formula & space group & system & functional & remark & A$_{iso}$(⁶⁹Ga) [MHz] & dipolar hyperfine coupling T(⁶⁹Ga) (A∥ = A$_{iso}$ + 2T) [MHz] \\
\hline
wurtzite GaN & P63mc & Ir on Ga's site, charge +1, spin 1/2, about Cs symmetry, nucleus: Ga with 4 N at 1.93 to 1.94 Å, 3.26 Å from the atom with the most spin, mean of 2 alike & r2SCAN on HSE06 geometries & the isotropic part lacks core polarization; in a test radical the isotropic part was over 25% off the all-electron value & 23.9 & 3.86 \\